Q: What does PBEsol on r2SCAN+rVV10 geometries give for an O vacancy at the 180° domain wall on (010) in polar orthorhombic (Pca2₁) Hf0.5Zr0.5O2 (with the tetragonal pattern reversed and the polar layers in register, which is locally Pbca, cations ordered in planes that alternate along c, charge +1, defect at (0.25, 0.75, 0.25) of the non-polar parent's cell, 3-fold O site, one defect per 53 Å² of wall) (remark: not checked against measurements; uncorrected for its images' field, which can attract the wall)?
A: The defect–domain-wall binding energy (positive = attractive) is 0.003 eV and the energy difference between the two domains (absolute value) is 0.000 eV.